DFT (PBEsol) predicts that interstitial H in C40 NbSi2 (P6222) has a H–host binding energy for a single guest atom of -0.58 eV, a relaxation volume of one H interstitial of 2.4 Å^3 and a M_tot(host cell + one H atom) − M_tot(host cell) of 0.00 Bohr magnetons.
DFT (r2SCAN) predicts that Hᵢ in HoPtIn intermetallic (#189) (remark: 4f moments left out) has a H–host binding energy for a single guest atom of 0.37 eV, a relaxation volume of one H interstitial of 3.1 Å^3 and a M_tot(host cell + one H atom) − M_tot(host cell) of 0.00 Bohr magnetons.
DFT (r2SCAN) gives interstitial H in Y2MgGa2 (P4/mbm) a H–host binding energy for a single guest atom of 0.70 eV, a relaxation volume of one H interstitial of -3.2 Å^3 and a M_tot(host cell + one H atom) − M_tot(host cell) of 0.00 Bohr magnetons.
DFT (r2SCAN) predicts that Hᵢ in Ni₅Si₂ (nickel silicide) (#66) has a H–host binding energy for a single guest atom of -0.01 eV, a relaxation volume of one H interstitial of 2.1 Å^3 and a M_tot(host cell + one H atom) − M_tot(host cell) of 0.00 Bohr magnetons.
DFT (r2SCAN) predicts that Hᵢ in Si₁₉Te₈ (#161) (remark: may include the filling of a band) has a H–host binding energy for a single guest atom of -1.19 eV.
DFT (r2SCAN) predicts that interstitial H in D024 TiPd3 (P63/mmc) has a H–host binding energy for a single guest atom of -0.41 eV, a relaxation volume of one H interstitial of 3.2 Å^3 and a M_tot(host cell + one H atom) − M_tot(host cell) of 0.00 Bohr magnetons.
DFT (r2SCAN) predicts that Hᵢ in Ni₂N (nickel nitride) (#123) has a H–host binding energy for a single guest atom of -0.20 eV, a relaxation volume of one H interstitial of 1.5 Å^3 and a M_tot(host cell + one H atom) − M_tot(host cell) of 0.00 Bohr magnetons.
DFT (r2SCAN) gives Hᵢ in Sc₆IrO₁₂ (scandium iridium oxide) (#148) a H–host binding energy for a single guest atom of 0.61 eV, a relaxation volume of one H interstitial of 4.0 Å^3 and a M_tot(host cell + one H atom) − M_tot(host cell) of 1 Bohr magnetons.